{"compound": "hexagonal TaIrGa", "space_group": "P-6m2", "method": "r2SCAN", "CIE L*": 75, "a* value": -2, "CIE 1976 b* coordinate": -9, "C*": 9}
{"compound": "triclinic TlCoCl4", "space_group": "P-1", "method": "r2SCAN+U+rVV10 shifted to the HSE06 gap", "refractive index in the long-wavelength limit": 2.09, "electronic contribution to the dielectric constant": 4.36, "n at 589 nm": 2.36, "optical anisotropy Δn in the long-wavelength limit": 0.169, "birefringence (λ = 589 nm)": 0.392, "threshold energy for direct absorption of 1 per micrometer [eV]": 1.86}
{"compound": "Hf3AuN", "space_group": "Cmcm", "method": "r2SCAN", "average atomic basin volume of hafnium from Bader analysis [Å^3]": 14.9, "average atomic basin volume of gold from Bader analysis [Å^3]": 27.4, "average atomic basin volume of nitrogen from Bader analysis [Å^3]": 12.2}
{"compound": "rhombohedral ZnSb2Te", "space_group": "R3m", "method": "r2SCAN+rVV10", "formation energy [eV/atom]": -0.18}
{"compound": "triclinic CaMn2Si4O12", "space_group": "P1", "method": "r2SCAN+U", "nearest-neighbour Si–O distance [Å]": 1.57, "nearest-neighbour Mn–O distance [Å]": 1.90, "nearest-neighbour Ca–O distance [Å]": 2.28}
{"compound": "orthorhombic TiPd5Au6", "space_group": "Cmmm", "method": "r2SCAN", "unscreened free-carrier plasma energy ħω_p [eV]": 3.88, "lowest principal unscreened plasma frequency [eV]": 3.30, "first (lowest) plasmon energy [eV]": 22.19, "Q_LSP (−ε′/ε″) at 633 nm": 0.36, "solar absorptance of an opaque sample [%]": 33, "luminous transmittance of a 10 nm thick film [%]": 19}
{"compound": "tetragonal AgAu5Al", "space_group": "P4/mmm", "method": "r2SCAN", "small-sphere absorption in water over the 400–700 nm range [μm²/μm³]": 28, "small-sphere absorption in water over the 700–1350 nm range [μm²/μm³]": 1.7}
{"compound": "ScZrRhZn", "space_group": "F-43m", "method": "r2SCAN", "real dielectric function ε1(633 nm)": -0.74, "ε″(633 nm)": 8.7}
{"compound": "hexagonal BaCu3Zn2", "space_group": "P6/mmm", "method": "r2SCAN", "abs(CQ) for Cu [MHz]": 22.9, "highest Cu NQR frequency [MHz]": 11.4, "electric field gradient (EFG) Vzz at zinc nuclei [×10²¹ V/m²]": -3.50, "ηQ(Zn)": 0.00, "abs(CQ) for Zn [MHz]": 10.3, "highest Zn NQR frequency [MHz]": 3.10}
{"compound": "monoclinic Eu2Mg3H10", "space_group": "C2/m", "method": "r2SCAN", "density of states effective mass for electrons [m0]": 0.44, "NC (300 K) [per cm³]": 7.4e+18, "gap to the next-higher conduction band in the same spin channel [eV]": 0.63, "separation between the spin-up and spin-down conduction band minima [eV]": 0.45, "effective mass (holes) [m0]": 7.7, "hole density-of-states effective mass [m0]": 4.2}
{"compound": "C16H12Ca3N2O16", "space_group": "P-1", "method": "r2SCAN+rVV10", "effective mass of electrons [m0]": 5.90}
{"compound": "Cs2PtI4Br2", "space_group": "I4/mmm", "method": "r2SCAN + spin-orbit coupling", "r²SCAN energy gap with spin-orbit interaction [eV]": 0.46}
{"compound": "monoclinic Ti3SnO7", "space_group": "P2_1/m", "method": "r2SCAN", "electric field gradient (EFG) Vzz at tin nuclei [×10²¹ V/m²]": -21.7, "ηQ(Sn)": 0.31}
{"compound": "trigonal Ba2Mn2AlF11", "space_group": "P3_2", "method": "r2SCAN+U", "separation of the two highest valence bands in the VBM spin channel [eV]": 0.00, "absolute energy difference between the majority- and minority-spin VBMs [eV]": 0.26}
{"compound": "cubic CuGaAl", "space_group": "F-43m", "method": "r2SCAN", "copper 3d occupation number per atom": 9.7, "copper 3d band centre (filled states only, Fermi level at zero) [eV]": -4.24, "gallium 4s occupation number per atom": 1.1, "gallium 4s band centre (filled states only, Fermi level at zero) [eV]": -6.71, "gallium 4p occupation number per atom": 2.4, "gallium 4p band centre (filled states only, Fermi level at zero) [eV]": -3.53}
{"compound": "orthorhombic Th2AmAs3", "space_group": "Immm", "method": "r2SCAN+rVV10", "density of states at the Fermi level [per eV per atom]": 0.39}
{"compound": "orthorhombic PtAgAu4", "space_group": "Cmmm", "method": "r2SCAN", "reflectivity at 450 nm [%]": 54, "reflectivity at 550 nm [%]": 59, "reflectivity at 633 nm [%]": 63, "reflectivity at 650 nm [%]": 64}
{"compound": "monoclinic NiAu2GeO4", "space_group": "P2/m", "method": "r2SCAN+U", "46 component of the elastic stiffness tensor in Voigt notation [GPa]": 3.1}
{"compound": "monoclinic Th2Ni2Te", "space_group": "C2/m", "method": "r2SCAN", "resistivity–mean free path product along the worst axis [×10⁻¹⁶ Ω m²]": 79.5}
{"compound": "Mg3Ta2O8", "space_group": "C2/c", "method": "r2SCAN", "energy separation between the two highest valence bands [eV]": 0.00}
{"compound": "orthorhombic CrCoAs2", "space_group": "Pmn2_1", "method": "r2SCAN", "abs(CQ) for Co [MHz]": 19.3, "highest Co NQR frequency [MHz]": 3.85}
{"compound": "monoclinic Cr2ZrTe4", "space_group": "C2/m", "method": "r2SCAN+rVV10", "chromium site moment [μ_B]": 3.52, "zirconium site moment [μ_B]": 0.43}
{"compound": "trigonal Sr3Mn2GaO9", "space_group": "P-3m1", "method": "r2SCAN+U", "unscreened free-carrier plasma energy ħω_p [eV]": 1.85, "lowest principal unscreened plasma frequency [eV]": 1.78, "first (lowest) plasmon energy [eV]": 0.92, "above-plasmon transparency window width [eV]": 0.95, "solar absorptance of an opaque sample [%]": 78, "luminous transmittance of a 10 nm thick film [%]": 68}
{"compound": "La2Sc2Ge2H", "space_group": "I4/mmm", "method": "r2SCAN", "plasma frequency [eV]": 2.17, "rms Fermi velocity ⟨v_F²⟩^(1/2) [×10⁵ m/s]": 2.87, "ρ0 × λ [×10⁻¹⁶ Ω m²]": 32.1, "smallest principal plasma frequency [eV]": 1.47, "maximum plasma frequency [eV]": 2.45, "resistivity–mean free path product along the best axis [×10⁻¹⁶ Ω m²]": 25.8}